First-principles data

LiMnN2 [No. 33] by DFT-r2SCAN (remark: the magnetic order is undecided) -> magnetic moment 0.00 Bohr magnetons per atom
Ca4Cu2Mn9O24 [No. 8] by DFT-r2SCAN -> magnetic moment 0.00 Bohr magnetons per atom